Computed values

HSE gives Sc₃Zn₅ [Cmmm] a Debye characteristic temperature from elastic data of 366.9 K.
GGA-PBEsol gives PtRh₅ [Cmmm] a Debye characteristic temperature from elastic data of 466.7 K.
r²SCAN predicts that AuRbTeSe₂ [C2/c] (using the CsAuTeSe₂ cell parameters) has a Debye characteristic temperature from elastic data of 88.27 K.
r²SCAN predicts that SnInSb [I4mm] has a Debye characteristic temperature from elastic data of 127.9 K.
r²SCAN gives SnIrCoMg [F-43m] (using the MgRuIrSn cell parameters) a Debye characteristic temperature from elastic data of 314.4 K.
PET-OMat-S (machine-learned potential) gives CoMoSi [F-43m] a Debye characteristic temperature from elastic data of 420.7 K.
HSE gives CaNiSi2 [Cmcm] a Debye characteristic temperature from elastic data of 505.2 K.
MACE-MPA-0 (machine-learned potential) gives Ni₄EuSb₂ [I4/mcm] a Debye characteristic temperature from elastic data of 261.0 K.
GGA-PBEsol predicts that As2S3 [P21/m] has a Debye characteristic temperature from elastic data of 264.1 K. In experiments on As2S3 (amorphous), the Debye temperature is 171 K (from elastic constants, sound velocities).
r²SCAN predicts that HgCdBeSe₃ [P3m1] has a Debye characteristic temperature from elastic data of 189.0 K.
GGA-PBEsol gives ScTi3Bi2P2 [P-6m2] (P3m1 order with 28% unlike pairs) a Debye characteristic temperature from elastic data of 316.4 K.
r²SCAN predicts that Sc3Ni4Zn2 [C2/m] (on the lattice of Sc3Pd4Zn2) has a Debye characteristic temperature from elastic data of 271.1 K.
GGA-PBEsol gives RuTiHf₂ [P4/mmm] a Debye characteristic temperature from elastic data of 304.0 K.
GGA-PBEsol predicts that TaLiO₂ [P6₃/mmc] has a Debye characteristic temperature from elastic data of 538.2 K.
GGA-PBEsol gives PtRh₆ [C2/m] a Debye characteristic temperature from elastic data of 473.3 K.
GGA-PBEsol gives K₂Ca₂SbBi [P4mm] a Debye characteristic temperature from elastic data of 161.1 K.